{"compound": "SiH2I adsorbate on a CoSi(100) slab with Co/Si termination and 1.9 preadsorbed C5H5 per nm²", "system": "cell cross-section 1.56 nm^2", "method": "rev-vdW-DF2", "d(Si_ads–Co_surf), shortest [angstrom]": 2.22, "shortest bond from adsorbate Si to surface Si [angstrom]": 2.72, "d(H_ads–Co_surf), shortest [angstrom]": 1.58, "d(I_ads–Co_surf), shortest [angstrom]": 2.72, "longest Si–H bond in the adsorbed species [angstrom]": 1.79, "adsorbate Si–I bond length [angstrom]": 2.67}